Computed values

Compound & Symmetry & Case & Method & Remark & Result \\
\hline
Li$_2$TeI$_6$ & R$\bar{3}$, rhombohedral & freestanding sheet, 1-layer & HSE06+D3 & - & mean distance to the closest neighbouring atom 2.944 Å; thickness between the outermost atoms 3.388 Å; lattice parameter a 7.298 Å \\
LaZnSi & I$\bar{4}$m2, tetragonal & (100) facet, d$_{slab}$ = 8.5 Å & r²SCAN+SOC & - & work function φ 3.3 eV \\
SnSi$_3$C$_2$Ge$_2$ & Fmm2, orthorhombic & neutral Ge$_{Si}$ center (site 2 of 2), 32 atoms per supercell & r²SCAN & doubtful: the cells may differ in a second way, such as a distortion that only some of them made, so their differences needn't come from the stated change & largest displacement of a host atom 0.320 Å \\
TiV$_5$CrMo & Immm, orthorhombic & - & HISS & - & N(E) within ~0.4 eV of E$_F$ 1.018 states/eV per atom; TiV$_5$Mo$_2$–TiV$_5$Cr$_2$ mixing energy (I4/mmm endmembers as reference) 14.97 meV/atom \\
Cs2GeSe4 & P-1 & neutral Se vacancy (site 1 of 3), 28-atom cell & r²SCAN & - & average outward displacement of the defect's nearest neighbors -0.258 Å; largest displacement of a host atom 0.315 Å \\
RbK2P & Fm-3m & (110) surface, 16.8 Å film & HSE06 & - & theoretical minimum direct energy gap 0.857 eV \\
La2C2N4ClF & Pm & - & optPBE-vdW & - & K$_0$ 75 GPa \\
CsSnFBr2 & P21/m & - & PBEsol & - & Debye temperature derived from elastic moduli 138.5 K \\